Si-I, chromium–indium defect pair (Cr_i–In_Si), charge +1, spin 2, about Cs symmetry, nucleus: Si with 3 Si at 2.34 to 2.36 Å, 1 In at 2.67 Å and 1 Cr at 2.71 Å, 2.71 Å from the atom with the most spin, mean of 2 alike
functional: DD-PBE0 on HSE06 geometries
remark: the isotropic part lacks core polarization
isotropic ²⁹Si hyperfine coupling a: 7.04 MHz
axial ²⁹Si hyperfine coupling b (A∥ = a + 2b): 2.57 MHz